According to r²SCAN, the (10-10) surface of TiCrAlC (P-3m1) (12.8 Å film) (remark: doubtful) has an average DOS within approximately ±0.2 eV of the Fermi level of 0.734 states/eV per atom.
According to PBE+D3, the (100) surface plane of NaZnP (P4/nmm) (8.0-Å-thick slab) has a specific surface energy of 0.92 J/m2.
At the PET-MAD-S 1.6 (machine-learned potential) level, BaSrF4 (R-3m) shows a shear modulus (VRH average) of 30.80 GPa, a Hill Young's modulus EH of 79.99 GPa, an elastic stiffness c11 of 104.8 GPa, an elastic stiffness c12 of 46.98 GPa, an elastic stiffness c13 of 45.16 GPa and an elastic stiffness c33 of 111.0 GPa.
According to PBEsol, the (110) surface plane of MnPd2Li (Fm-3m) (8.5-Å-thick slab) has an average nearest-neighbor distance of 2.571 Å, a z_max − z_min of the slab's atomic positions of 7.108 Å and a minimum nearest-neighbour distance of 2.521 Å.